r2SCAN+rVV10 predicts that monoclinic Ac2NSeBr [#12] has a DOS effective mass md* of the conduction band of 0.46 m_0, a conduction-band effective DOS at 300 K of 7.9e+18 cm^-3, an energy separation between the two lowest conduction bands of 1.25 eV, a mh* of 2.1 m_0, a hole density-of-states effective mass of 4.8 m_0 and an effective DOS Nv (T = 300 K) of 2.6e+20 cm^-3.
r2SCAN+U gives triclinic Fe6OF11 [#1] a ΘCW of -261 K.
r2SCAN+rVV10 gives hexagonal Sr(SeH)I [#186] an average electron effective mass of 0.62 m_0.
r2SCAN meta-GGA gives tetragonal SrPt4Zn8 [#139] a formation energy from the elements of -0.53 eV atom⁻¹.